{"formula": "BPSG with an atomic ratio B:P:Si = 3:2:14 (modeled as Si28B6P4O75)", "case": "reaction Si-O + CH3OH → Si-OCH3 + H-O of one molecule with one Si-O bond, in the reactant complex for cleavage of one typical Si–O bond (length 1.61 Å, Si–O–Si angle 137°, Si center bound to 4 O, departing O to 2 Si)", "xc": "r2SCAN+rVV10", "remark": "the glass is a bond-switching model", "distance from the attacked Si to the leaving O [Å]": 1.62, "distance from the attacked Si to the molecule's O [Å]": 4.58, "distance from the molecule's O to the transferred H [Å]": 0.97, "distance from the leaving O to the transferred H [Å]": 3.17}
{"formula": "SiO2 glass of ordinary density modelled by the bond-switching method", "case": "reaction Si-O + HCl → Si-Cl + H-O of one molecule with one Si-O bond, in the reactant complex for cleavage of one typical Si–O bond (length 1.62 Å, Si–O–Si angle 127°, Si center bound to 4 O, departing O to 2 Si)", "xc": "r2SCAN+rVV10", "remark": "the glass is a bond-switching model", "distance from the attacked Si to the leaving O [Å]": 1.64, "distance from the attacked Si to the molecule's Cl [Å]": 4.09, "distance from the molecule's Cl to the transferred H [Å]": 1.30, "distance from the leaving O to the transferred H [Å]": 1.75}